Simulation summary

r²SCAN predicts that IrPtGe2 [Pmn21] (at 12 GPa) has a distance from iridium to the furthest atom in its first coordination sphere of 3.009 Å and a change in cell volume of -5.530 %.
LDA gives Ir1 O4 W1 [Cmmm] (-0.8% uniaxial strain along [010]) a distance from iridium to the furthest atom in its first coordination sphere of 1.998 Å and a mean ε<sub>trans</sub> of 0.172 %.
GGA-PBE predicts that IrIn2 [Fddd] has a distance from iridium to the furthest atom in its first coordination sphere of 2.899 Å.
GGA-PBE predicts that IrPt2 [Immm] has a distance from iridium to the furthest atom in its first coordination sphere of 2.799 Å.
GGA-PBEsol predicts that Ir1 O4 Ti1 [Cmmm] (+1% uniaxial strain along [001]) has a distance from iridium to the furthest atom in its first coordination sphere of 1.981 Å and a mean ε<sub>trans</sub> of -0.345 %.
r²SCAN predicts that ordered IrPtGe<sub>0.5</sub>Si<sub>1.5</sub> [Pm] (+3% uniaxial strain along [100]) has a distance from iridium to the furthest atom in its first coordination sphere of 3.051 Å and a mean ε<sub>trans</sub> of -0.820 %.
GGA-PBE gives Ir1 Pd1 Pt2 Si4 [Pm] (-1.5% uniaxial strain along [001]) a distance from iridium to the furthest atom in its first coordination sphere of 2.934 Å and a mean ε<sub>trans</sub> of 0.512 %.
r²SCAN gives Ru3Ir [Pmm2] (+1.5% biaxial strain in the (010) plane) a distance from iridium to the furthest atom in its first coordination sphere of 2.760 Å and a relative change in the (010) interplanar spacing of -0.807 %.
GGA-PBE predicts that Ir1 Ni2 Pt1 Si4 [Pm] (+1% biaxial strain in the (100) plane) has a distance from iridium to the furthest atom in its first coordination sphere of 2.893 Å and a relative change in the (100) interplanar spacing of -0.850 %.
r²SCAN predicts that Ir1 Sn4 [Ccce] (-1.5% biaxial strain in the (001) plane) has a distance from iridium to the furthest atom in its first coordination sphere of 2.766 Å and a relative change in the (001) interplanar spacing of 1.647 %.
r²SCAN predicts that Ca1 Ir1 O1 S2 [Cmcm] (at 2.5 GPa) has a distance from iridium to the furthest atom in its first coordination sphere of 2.338 Å and a change in cell volume of -2.591 %.
GGA-PBEsol gives Au1 Ir1 Li1 [Imma] (-1.2% uniaxial strain along [100]) a distance from iridium to the furthest atom in its first coordination sphere of 2.671 Å and a mean ε<sub>trans</sub> of 0.370 %.